First-principles data

According to r2SCAN, a (010)-oriented ZnAsS surface (Pnma) (7.4 Å thick film) has a surface energy per unit area of 0.46 J m⁻². At the r2SCAN+D3(BJ) level, an Y substitutional on Hf (next to 6 Se) in HfTaSe<sub>3</sub>Te (Pm) (x_Y = 25%) (remark: doubtful) shows a near-Fermi-level density of states (DOS, window half-width ≈ 0.4 eV) of 0.348 states/eV per atom. According to PBE, an I substitutional on S in a sheet of titanium disulfide (1 out of 24) (remark: doubtful) has a work function Φ of 5.49 eV. At the HSEsol level, a two-dimensional crystal of Pb<sub>4</sub>SO<sub>3</sub> shows an E<sub>vac</sub> − E<sub>VBM</sub> of 4.84 eV. At the PBEsol level, a Pt substitutional on Cu (next to 2 Al, 4 Co and 8 Cu) in CoCu<sub>2</sub>Al (P4mm) (1 out of 16) shows a substitution energy E<sub>sub</sub> of -0.46 eV. At the r2SCAN+rVV10 level, a neutral C interstitial in Ti5Se4 (I4/m) (27-atom cell, Ti-rich) (remark: doubtful: it includes the strain energy of another functional's geometry) shows a formation enthalpy of 1.46 eV. At the r2SCAN level, Al3InN4 (Cm) shows a minimum interatomic distance of 1.853 Å. At the GLLB-SC level, a (111) slab of cubic diamond (carbon) (d<sub>slab</sub> = 10.3 Å, hydrogen termination) shows a calculated bandgap energy of 6.07 eV. Experiment gives bulk C (diamond, Fd-3m) a band gap of 5.5 eV (bulk). According to r2SCAN+rVV10, a (010)-oriented Mg<sub>2</sub>ZnO<sub>3</sub> surface (Immm) (8.6 Å thick film) has an electron affinity (EA) of 2.06 eV. At the PBE+D3(BJ) level, a sheet of TiSnS4 (Cm) (1 layer) shows a mean NN distance of 2.472 Å, a z<sub>max</sub> − z<sub>min</sub> of the atomic positions of 2.923 Å, a cell parameter a of 3.516 Å and a b lattice parameter of 6.221 Å. At the BLYP level, the (11-20) surface of α-GeTe (R3m) (8.3 Å film) shows an electron affinity (EA) of 3.73 eV. Experiment gives GeTe (R3m) an electron affinity of 4.2 eV (2e+20 carriers per cm³, from Al-Al2O3-GeTe junction, tunnelling). According to PBE, a neutral Ge antisite on the Ga site in Ga<sub>2</sub>Al<sub>2</sub>GeO<sub>8</sub> (C2/m) (supercell size: 26 atoms, reference: pure elements) has a formation enthalpy of 2.42 eV. At the PET-OMat-S (machine-learned potential) level, Sn<sub>2</sub>GePb (C2) shows a mean atomic volume of 35.0 A^3/atom. According to PBE, AuGaGeTe<sub>4</sub> (I-4) has a mean atomic volume of 31.8 A^3/atom. At the PBEsol level, a neutral Nb-on-Ti antisite in TiNbSi4 (Amm2) (30-atom cell) shows a near-Fermi-level density of states (DOS, window half-width ≈ 0.4 eV) of 0.415 states/eV per atom. At the SCAN level, ScIn2Al2GaN6 (Cm) shows a m<sub>e</sub>* of 0.22 m_e.